Calculated properties

gaseous ZnMe(SiCl3), name: methyl(trichlorosilyl)zinc | G0W0@ωB97X-D3(BJ)//ωB97X-D3(BJ) (remark: not checked against measurements) | binding energy of the occupied level numbered 8 from the HOMO, degenerate sets counted once 14.4 eV | binding energy of the occupied level numbered 9 from the HOMO, degenerate sets counted once 17.0 eV | binding energy of the occupied level numbered 10 from the HOMO, degenerate sets counted once 17.5 eV | binding energy of the occupied level numbered 11 from the HOMO, degenerate sets counted once 17.8 eV | binding energy of the occupied level numbered 12 from the HOMO, degenerate sets counted once 22.2 eV | binding energy of the occupied level numbered 13 from the HOMO, degenerate sets counted once 25.1 eV